DD-r2SCAN run on hexagonal gallium nitride, Mg_Ga–v_N pair, μ_tot(q = +2) = 0 μB, μ_tot(q = +1) = 1 μB (remark: one charge is never the lowest (negative U); such values missed their lab check) finished: relaxation energy (charge +2, from the geometry of charge +1) = 0.89 eV, Huang Rhys factor (charge +2, from the geometry of charge +1) = 37, effective phonon energy (charge +2, along the +2/+1 configuration coordinate) = 21 meV, relaxation energy (charge +1, from the geometry of charge +2) = 0.99 eV, Huang Rhys factor (charge +1, from the geometry of charge +2) = 38, effective phonon energy (charge +1, along the +2/+1 configuration coordinate) = 24 meV
DFT-HSE06 run on β-silicon nitride, B_Si–v_N pair, N site, CN = 3 (Si), d_avg = 1.73 Å, M = 0 μB (q = +2), 1 μB (q = +1) (remark: one charge is never the lowest (negative U); such values missed their lab check) finished: relaxation energy (charge +2, from the geometry of charge +1) = 1.93 eV, Huang Rhys factor (charge +2, from the geometry of charge +1) = 63, effective phonon energy (charge +2, along the +2/+1 configuration coordinate) = 28 meV, relaxation energy (charge +1, from the geometry of charge +2) = 2.27 eV, Huang Rhys factor (charge +1, from the geometry of charge +2) = 58, effective phonon energy (charge +1, along the +2/+1 configuration coordinate) = 37 meV
DFT-HSE06 run on cubic yttria, Bi_Y, Y site, CN = 6 (O), d_avg = 2.28 Å, M = 0 μB (q = 0), 1 μB (q = -1) (remark: one charge is never the lowest (negative U); such values missed their lab check) finished: relaxation energy (charge 0, from the geometry of charge -1) = 1.34 eV, Huang Rhys factor (charge 0, from the geometry of charge -1) = 54, effective phonon energy (charge 0, along the 0/-1 configuration coordinate) = 21 meV, relaxation energy (charge -1, from the geometry of charge 0) = 1.10 eV, Huang Rhys factor (charge -1, from the geometry of charge 0) = 48, effective phonon energy (charge -1, along the 0/-1 configuration coordinate) = 18 meV
DFT-HSE06 run on β-gallium(III) oxide (space group C2/m), Na_Ga, Ga site, CN = 6 (O), d_avg = 2.00 Å, M = 1 μB (q = -1), 0 μB (q = -2) (remark: such values missed their lab check) finished: relaxation energy (charge -1, from the geometry of charge -2) = 0.93 eV, Huang Rhys factor (charge -1, from the geometry of charge -2) = 24, effective phonon energy (charge -1, along the -1/-2 configuration coordinate) = 30 meV, relaxation energy (charge -2, from the geometry of charge -1) = 1.30 eV, Huang Rhys factor (charge -2, from the geometry of charge -1) = 31, effective phonon energy (charge -2, along the -1/-2 configuration coordinate) = 36 meV
DD-r2SCAN run on α-aluminum oxide (space group R-3c), Be_Al, μ_tot(q = +1) = 2 μB, μ_tot(q = 0) = 1 μB (remark: such values missed their lab check) finished: relaxation energy (charge +1, from the geometry of charge 0) = 1.52 eV, Huang Rhys factor (charge +1, from the geometry of charge 0) = 22, effective phonon energy (charge +1, along the +1/0 configuration coordinate) = 62 meV, relaxation energy (charge 0, from the geometry of charge +1) = 1.61 eV, Huang Rhys factor (charge 0, from the geometry of charge +1) = 22, effective phonon energy (charge 0, along the +1/0 configuration coordinate) = 66 meV
DFT-r2SCAN run on IGZO (space group P2/m), Sn_Ga–Zn_Ga pair, cation-ordered structure, total magnetic moment 1 μB for q = +1 and 0 μB for q = 0 (remark: one charge would lose its carrier to a band; depends on the cell's size; from an extrapolated curve; such values missed their lab check) finished: relaxation energy (charge +1, from the geometry of charge 0) = 0.30 eV, Huang Rhys factor (charge +1, from the geometry of charge 0) = 5.3
HISS run on anatase titanium dioxide (space group I41/amd), Cr_Ti, μ_tot(q = 0) = 2 μB, μ_tot(q = -1) = 3 μB (remark: such values missed their lab check) finished: relaxation energy (charge 0, from the geometry of charge -1) = 1.13 eV, Huang Rhys factor (charge 0, from the geometry of charge -1) = 19, effective phonon energy (charge 0, along the 0/-1 configuration coordinate) = 55 meV, relaxation energy (charge -1, from the geometry of charge 0) = 1.28 eV, Huang Rhys factor (charge -1, from the geometry of charge 0) = 22, effective phonon energy (charge -1, along the 0/-1 configuration coordinate) = 52 meV
DFT-HSE06 run on bixbyite indium(III) oxide (space group Ia-3), Co_In, at the In site with 6 O neighbors (average distance 2.18 Å), spin moment 1 μB in the +1 charge state and 2 μB in the 0 charge state, with the 0 charge state in a metastable structure (remark: a lower electronic state was found; such values missed their lab check) finished: relaxation energy (charge +1, from the geometry of charge 0) = 0.94 eV, Huang Rhys factor (charge +1, from the geometry of charge 0) = 22, effective phonon energy (charge +1, along the +1/0 configuration coordinate) = 39 meV, relaxation energy (charge 0, from the geometry of charge +1) = 1.04 eV, Huang Rhys factor (charge 0, from the geometry of charge +1) = 27, effective phonon energy (charge 0, along the +1/0 configuration coordinate) = 35 meV
DFT-r2SCAN run on ZnTe (space group F-43m), Sb on Zn's site, net spin 0 μB at charge +1 and 1 μB at charge 0 (remark: such values missed their lab check) finished: relaxation energy (charge +1, from the geometry of charge 0) = 0.62 eV, relaxation energy (charge 0, from the geometry of charge +1) = 0.72 eV
HISS run on 3C-SiC (space group F-43m), interstitial C, net spin 1 μB at charge +1 and 2 μB at charge 0 (remark: a lower electronic state was found; the spin is unsure; such values missed their lab check) finished: relaxation energy (charge +1, from the geometry of charge 0) = 0.60 eV, Huang Rhys factor (charge +1, from the geometry of charge 0) = 8.5, effective phonon energy (charge +1, along the +1/0 configuration coordinate) = 67 meV, relaxation energy (charge 0, from the geometry of charge +1) = 0.62 eV, Huang Rhys factor (charge 0, from the geometry of charge +1) = 8.6, effective phonon energy (charge 0, along the +1/0 configuration coordinate) = 67 meV
DFT-r2SCAN run on rutile tin dioxide (space group P42/mnm), Cr_Sn, μ_tot(q = +1) = 1 μB, μ_tot(q = 0) = 2 μB (remark: the spin is unsure; such values missed their lab check) finished: relaxation energy (charge +1, from the geometry of charge 0) = 0.59 eV, Huang Rhys factor (charge +1, from the geometry of charge 0) = 10, effective phonon energy (charge +1, along the +1/0 configuration coordinate) = 48 meV, relaxation energy (charge 0, from the geometry of charge +1) = 0.65 eV, Huang Rhys factor (charge 0, from the geometry of charge +1) = 11, effective phonon energy (charge 0, along the +1/0 configuration coordinate) = 49 meV
HISS run on diamond cubic Si (space group Fd-3m), N on Si's site next to interstitial O, net spin 1 μB at charge 0 and 0 μB at charge -1 (remark: such values missed their lab check) finished: relaxation energy (charge 0, from the geometry of charge -1) = 0.30 eV, Huang Rhys factor (charge 0, from the geometry of charge -1) = 13, effective phonon energy (charge 0, along the 0/-1 configuration coordinate) = 24 meV, relaxation energy (charge -1, from the geometry of charge 0) = 0.21 eV, Huang Rhys factor (charge -1, from the geometry of charge 0) = 9.5, effective phonon energy (charge -1, along the 0/-1 configuration coordinate) = 22 meV
DFT-r2SCAN run on ordered Hf0.5Zr0.5O2 (space group Pc), N_O, at an O site coordinated by 2 Hf and 2 Zr (mean distance 2.19 Å), magnetic moment 1 μB in charge state 0 and 0 μB in charge state -1, metastable configuration in charge state 0 (remark: one charge is never the lowest (negative U); such values missed their lab check) finished: relaxation energy (charge 0, from the geometry of charge -1) = 0.93 eV, Huang Rhys factor (charge 0, from the geometry of charge -1) = 27, effective phonon energy (charge 0, along the 0/-1 configuration coordinate) = 27 meV, relaxation energy (charge -1, from the geometry of charge 0) = 1.15 eV, Huang Rhys factor (charge -1, from the geometry of charge 0) = 32, effective phonon energy (charge -1, along the 0/-1 configuration coordinate) = 31 meV
HISS run on alpha-quartz silica, N_O–Li_i pair, μ_tot(q = +1) = 1 μB, μ_tot(q = 0) = 0 μB (remark: such values missed their lab check) finished: relaxation energy (charge +1, from the geometry of charge 0) = 1.42 eV, Huang Rhys factor (charge +1, from the geometry of charge 0) = 25, effective phonon energy (charge +1, along the +1/0 configuration coordinate) = 48 meV, relaxation energy (charge 0, from the geometry of charge +1) = 1.47 eV, Huang Rhys factor (charge 0, from the geometry of charge +1) = 24, effective phonon energy (charge 0, along the +1/0 configuration coordinate) = 53 meV
HISS run on rhombohedral LAO (space group R-3c), N_O, total magnetic moment 1 μB for q = +2 and 2 μB for q = +1, metastable configuration at q = +1 (remark: one charge is never the lowest (negative U); such values missed their lab check) finished: relaxation energy (charge +2, from the geometry of charge +1) = 1.63 eV, Huang Rhys factor (charge +2, from the geometry of charge +1) = 59, effective phonon energy (charge +2, along the +2/+1 configuration coordinate) = 24 meV, effective phonon energy (charge +1, along the +2/+1 configuration coordinate) = 24 meV, emission width at 0 K (hole capture at charge +1) = 0.54 eV
DFT-r2SCAN run on wurtzite aluminum nitride, C_N–v_Al pair, total magnetic moment 0 μB for q = 0 and 1 μB for q = -1, metastable configuration at q = 0 (remark: one charge is never the lowest (negative U); the same atoms are lower as another defect; a lower electronic state was found; such values missed their lab check) finished: relaxation energy (charge 0, from the geometry of charge -1) = 0.36 eV, Huang Rhys factor (charge 0, from the geometry of charge -1) = 4.8, effective phonon energy (charge 0, along the 0/-1 configuration coordinate) = 53 meV, relaxation energy (charge -1, from the geometry of charge 0) = 0.36 eV, Huang Rhys factor (charge -1, from the geometry of charge 0) = 4.6, effective phonon energy (charge -1, along the 0/-1 configuration coordinate) = 56 meV